* orthorhombic KNaTaNbO6 in Pmmm: Hartree-Fock (remark: doubtful: it includes the strain energy of another functional's geometry) mixing energy relative to KNaNb2O6 and KNaTa2O6 in the P4/mmm structure 0.116 meV/atom